First-principles data

monoclinic hafnium dioxide, As-on-O substitution, at the O site with 3 Hf neighbors (average distance 2.08 Å), spin moment 1 μB in the 0 charge state and 0 μB in the -1 charge state; DD-r²SCAN (remark: one charge is never the lowest (negative U); such values missed their lab check); emission FWHM at 0 K for electron capture in charge state 0 0.50 eV